[r²SCAN+rVV10 on rescaled r²SCAN geometries] TiAlN2 in I41/amd, H trapped at a vacancy of Ti (remark: not checked against measurements; the lone vacancy reconstructs, with one Al atom moved from its own site to a site of Ti): log₁₀(N_vac/N_host) for a trapped H fraction of 0.5 at T = 100 °C = -28.3, log₁₀(N_vac/N_host) for a trapped H fraction of 0.5 at T = 400 °C = -15.7, log₁₀(N_vac/N_host) for a trapped H fraction of 0.5 at T = 800 °C = -9.8
[r2SCAN meta-GGA] AuAl2 in #225, hydrogen trapped by the aluminum vacancy (remark: not checked against measurements): log₁₀(N_vac/N_host) for a trapped H fraction of 0.5 at T = 100 °C = -10.0, log₁₀(N_vac/N_host) for a trapped H fraction of 0.5 at T = 400 °C = -5.5, log₁₀(N_vac/N_host) for a trapped H fraction of 0.5 at T = 800 °C = -3.5